First-principles data

With DFT-r2SCAN, we obtain for brittle cleavage along a (10-10) sheet of Sn solutes occupying Al lattice sites in AlN (#186) (wurtzite-type, 1 Sn per 4 planar primitive cells (1.62 at./nm²), electrically neutral cell, fracture through the 1.79 Å gap between atomic planes, Al and N in the outermost layer of each face) an energy per unit area to pull the two halves far apart without relaxation of 5.224 J m-2.
Calculations on the gas-phase reaction HfCp2Cl2 + cyclo[NHSiH2NHSiH2] → Hf(NHSiH2NHSiH2(cyclo[CHCHCHCHCH]))CpCl2 (second reactant: a molecular model of a silazane ring of two Si; surface modeled: silicon nitride) with transition-state theory with Eckart tunneling on PBE0-D3(BJ)//ωB97X-D3(BJ) (remark: not checked against measurements; another of the model's groups binds in the highest saddle, which may lie too low; a structure keeps a stray imaginary mode; part of the path wasn't followed, so the barrier may be higher) yield a common logarithm of the high-pressure limiting rate coefficient in cm³ molecule⁻¹ s⁻¹ at 100 °C of -25.8, a common logarithm of the high-pressure limiting rate coefficient in cm³ molecule⁻¹ s⁻¹ at 200 °C of -23.8, a common logarithm of the high-pressure limiting rate coefficient in cm³ molecule⁻¹ s⁻¹ at 300 °C of -22.5 and a common logarithm of the high-pressure limiting rate coefficient in cm³ molecule⁻¹ s⁻¹ at 400 °C of -21.5.
With LAK on r2SCAN geometries, we obtain for an In atom (bonded to 6 O; 3.30 Å from the defect) at an O vacancy with one H 2.9 Å away (charge -1; as H on metal; the missing O was bonded to 2 In, 1 Ga and 1 Zn; the metals nearest to the vacant site are Ga at 1.4 Å, In at 2.0 Å, In at 2.2 Å, Zn at 2.4 Å and Ga at 3.2 Å) in amorphous In-Ga-Zn-O (In:Ga:Zn = 3:1:1) (remark: such values missed their lab check, which had only other elements; a learned potential made the glass; the structure isn't a minimum in HSE06; it may ionize in a larger cell; metals trap two of the electrons, and in HSE06 such forms are almost never as stable as charge +1) a C_Q(¹¹⁵In) of -187 MHz.
With rev-vdW-DF2, we obtain for the reaction Ni(tmeda)Cl2(g) + 6 SiH3Cl(g) → NiSi2(s) + tmeda(g) + 4 SiH2Cl2(g) + 5 H2(g) (tmeda: tetramethylethylenediamine) (remark: this method missed its lab check, putting depositions too far uphill) an electronic reaction energy ΔE_r of -2.62 eV, a ΔG_rxn (200 °C, each gas at 1 bar) of -4.47 eV, a ΔG_rxn (300 °C, each gas at 1 bar) of -4.80 eV and a ΔG_rxn (400 °C, each gas at 1 bar) of -5.14 eV.
Calculations on I transfer to the surface (SiH2I2* → SiH2I* + I*) on the Si-terminated (112) slab of tetragonal WSi2 with a preadsorbed O layer of 12.9 atoms nm⁻² (1.24 nm² surface supercell) with RPBE//rev-vdW-DF2 (remark: the surface itself rearranges; it may split as it lands; may include a further rebuilding of the surface; only an estimate, as no saddle converged; the reactant is unbound in this method, so this means little) yield a forward barrier E_a,fwd, referenced to the adsorbed reactant of 1.82 eV.
With rev-vdW-DF2 on r2SCAN+rVV10 geometries, we obtain for one C atom on free-standing pristine monolayer h-BN (remark: r2SCAN+rVV10 missed the one such barrier measured; bonds of the sheet break open; partly strain, at r2SCAN+rVV10's lattice constant) a transition-state energy for permeation relative to the free atom of 0.46 eV.
Calculations on Sc-site Cu at the commensurate Al3Sc(111)/TaN(0001) heterointerface, with TaN in the WC structure type and N-terminated (most open Sc site substituted (one solute per 0.87 nm²), 1:4 commensurate cells, misorientation 0°, TaN strains -1.6% and -1.6%) with DFT-r2SCAN (remark: not checked against measurements; an idealized interface, with no sites tried inside the TaN) yield an E_seg relative to a substitutional site in bulk Al3Sc (negative if bound) of -0.42 eV.
With RPBE//rev-vdW-DF2, we obtain for Zr(cyclo[C(CH2)CHCHCHCH])(MeCp) adsorbed on Al-terminated D023-ZrAl3(110) (remark: the same calculation in rev-vdW-DF2 missed its lab check) a formation energy, ΔE_form, using solid Zr, CH4 gas and H2 gas as references of 13.54 eV.
Calculations on a near-interface Si dangling bond with three O back-bonds at SiO2/Si-strained Si0.75Ge0.25(110) (4.3 Å into the amorphous SiO2 from interface 2, total charge 0, reaction: Si-H + HF → Si-F + H2) with HISS (remark: one path at one site in one model; not checked against measurements) yield a forward activation energy of 1.82 eV.
With optB88-vdW on rev-vdW-DF2 geometries, we obtain for an ordered monolayer of the carboxylic acid C11H5F17O2 (R-COOH → RCOO* + ½ H2, R = 1H,1H,2H,2H-perfluorodecyl) on Pd(111) (clean surface) (3.81 molecules/nm², 1 per cell) (remark: this kind of calculation missed its lab check; r2SCAN+rVV10's magnetism here may be an artefact; such changes were mostly too negative; noisy by about 0.05 eV) a work function change upon coating of 0.85 eV.
With PBEsol ΔSCF on r2SCAN+rVV10 geometries, we obtain for a surface Cu atom (bonded to H and 9 Cu; level with the adsorbate-free surface's top heavy atom; one of 2 alike) beside the adsorbed product of the step GeH4 → GeH3* + H* on adsorbate-free Cu (111) facet (adsorbed at a surface density of 1.14 × 10¹⁴ per cm²) (remark: its lab check passed, but had no case like this; the product may have lower forms) a Cu 2p3/2 binding energy (referenced to the Fermi level, calibrated to one measured line) of 932.73 eV and a ΔE_B(Cu 2p3/2) relative to the substrate line of -0.08 eV.
With r2SCAN ΔSCF, we obtain for an O atom (of a hydroxyl; neighbours Ga at 1.93 Å (which has 4 O), Ga at 1.98 Å (4 O); H at 0.975 Å; 0.98 Å from the defect) at interstitial H (charge +1; as a hydroxyl; nearest metals Ga at 2.4 Å, Ga at 2.5 Å, Zn at 2.8 Å, In at 3.4 Å and Zn at 3.5 Å) in amorphous In-Ga-Zn oxide (In:Ga:Zn = 1:3:6) (remark: a learned potential made the glass; without the cell's charged background, about 0.2 eV higher per unit of positive charge) a XPS chemical shift ΔE_b of the O 1s level relative to its mean in the defect-free film of 2.57 eV.
Calculations on a freestanding (111)-oriented cubic fluorite CeO2 (Fm-3m) film 5 cation layers thick (in-plane cell optimized, areas taken as A_0 (as cut), no surface passivation) with one-shot HSE06 on r2SCAN+rVV10 orbitals and geometries (remark: this method missed its lab check; the k-mesh can miss a band edge) yield an E_vac − E_VBM(bulk) averaged over both surfaces of 7.28 eV.
Calculations on Si_{Bi} in Aurivillius-phase SrBi2Ta2O9 (#36) with r2SCAN with HSE06 band edges (remark: this method missed its lab check) yield a maximum stable charge state of 1 e and a lower limit of the stable charge states of 0.00 e.
With DFT-r2SCAN, we obtain for an In atom (bonded to 4 O and 1 H; to 5 O without the defect; 1.88 Å from the defect) at an O vacancy holding one H (charge -1; as H on metal; the missing O was bonded to 2 In and 1 Ga; nearest metals Ga at 1.6 Å, In at 1.7 Å, In at 2.4 Å, Zn at 3.3 Å and Zn at 3.7 Å) in amorphous In-Ga-Zn-O (In:Ga:Zn = 5:1:6) (remark: such values missed their lab check, which had only other elements; a learned potential made the glass; it may ionize in a larger cell; metals trap two of the electrons, and in HSE06 such forms are almost never as stable as charge +1) a C_Q(¹¹⁵In) of 251 MHz and an electric field gradient asymmetry parameter of 0.41.
Calculations on an ordered monolayer of the phosphonic acid C18H39O3P (R-PO(OH)2 → RPO3H* + ½ H2, R = octadecyl) on unfunctionalized ZrN(100) (4.77 molecules/nm², 1 per cell) with rev-vdW-DF2 (remark: this kind of calculation missed its lab check; such tilts were far too large) yield an angle between the chain axis and the surface normal of 28 degrees.